With DFT-r2SCAN, we obtain for Sr2Pd2Sn [Fdd2, No. 43] a volume-normalized absorption cross section of a small nanosphere in water (400–700 nm) of 26 μm²/μm³ and a volume-normalized absorption cross section of a small nanosphere in water (700–1350 nm) of 4.4 μm²/μm³.
Calculations on Sr2MgCl6 [P21/c] with r²SCAN+rVV10 yield an abs(C_Q) for Mg of 3.19 MHz and a position of the highest-frequency peak in the magnesium NQR spectrum of 0.848 MHz.
With DFT-r2SCAN, we obtain for La2Co2SnSi [P4mm, No. 99] a n(Sn 5s) per atom summed over filled states of 1.3, a centre of gravity of the occupied Sn 5s states with respect to the Fermi energy of -7.69 eV, a n(Sn 5p) per atom summed over filled states of 3.0, a centre of gravity of the occupied Sn 5p states with respect to the Fermi energy of -2.44 eV, a n(Si 3p) per atom summed over filled states of 3.1 and a centre of gravity of the occupied Si 3p states with respect to the Fermi energy of -2.65 eV.
Calculations on Ba2CaWN4 [Pmmn, No. 59] with DFT-r2SCAN yield a splitting of the top two valence bands of 0.22 eV.